Crystal; Space group; System; Functional; Remark; Result
single Mo adatom on a pseudomorphic W monolayer on Mo(110); -; -; transition-state theory on PBEsol with r2SCAN+rVV10's prefactor; "not checked against measurements; the added element's arrangement is assumed"; "hopping rate per path in the easiest direction at 25 °C 0.17 s⁻¹; hopping rate per path in the easiest direction at 100 °C 73 s⁻¹; hopping rate per path in the easiest direction at 250 °C 71000 s⁻¹; hopping rate per path in the easiest direction at 400 °C 3.2e+06 s⁻¹"
bare Ru(0001); -; "O atom (in C4CrO4; bonded to C, and to Ru of the surface; O-C 1.21 Å, O-surface Ru 2.24 Å) of reacted Cr(CO)6 (split into C4CrO4 (on Ru) and 2 × CO (on Ru)), coverage 0.99 per nm²"; r2SCAN+rVV10; other products may be lower; vertical position with respect to the top non-H surface atom prior to adsorption 2.2 Å
interstitial C at the Σ3 (111)[1-10] symmetric tilt grain boundary in fluorite NiSi2; -; one segregated atom for every 0.88 nm² of boundary; DFT-PBEsol; not checked against measurements; solute-induced change in the work of separation per solute atom in the Rice-Wang model, lowest-energy site on either fracture surface (negative = embrittling) -0.02 eV
amorphous indium gallium oxide with an atomic In:Ga ratio of 1:1; -; "O atom (bonded to 4 In; 3.24 Å from the defect) at an O vacancy holding one H (charge -1; as H on metal; the missing O was bonded to 3 In; nearest metals In at 1.6 Å, In at 2.1 Å, Ga at 3.1 Å, In at 3.5 Å and In at 3.6 Å)"; LAK on r2SCAN geometries; "such values missed their lab check; a learned potential made the glass; it may ionize in a larger cell; metals trap two of the electrons, and in HSE06 such forms are almost never as stable as charge +1"; NQCC C_Q for ¹⁷O 2.09 MHz
orthorhombic Mo2C; -; r²SCAN geometry, a < c < b setting; HSE06 + Boltzmann transport with a constant mean free path; the same calculation in r2SCAN missed its lab check; "apparent Hall density at T = 295 K based on the magnitude of the average R_H 5.91 ×10²² cm⁻³; 295 K Hall mobility per nm of MFP 0.977 cm²/Vs"
reaction SiHF3* → SiF3* + H* on Ru/Si-terminated CsCl-type RuSi(110); -; -; optB88-vdW//rev-vdW-DF2; "the same calculation in rev-vdW-DF2 missed its lab check; the path may rise further; it probably has a faster way to split; only an estimate, as no saddle converged"; apparent activation energy relative to the gas-phase reactant -0.22 eV
vacancy-compensated Al-doped Pca2₁ HfO2, Al on 6.25% of cation sites and vacancies on 1.56% of O sites; -; biaxially strained (+2%) (001) film, single Hf30Al2O63 SQS, coherent polarization reversal through the tetragonal structure; r2SCAN+rVV10; the tetragonal structure is no minimum here, so the path may pass by others; "transition-state volume per cation 34.01 Å³; calculated bandgap (at the transition state) 4.07 eV"
intermetallic ZrTi2Ni9; R-3m; relaxed using the r2SCAN functional; DFT-PBEsol; -; ⟨v_F⟩ 3.65 ×10⁵ m/s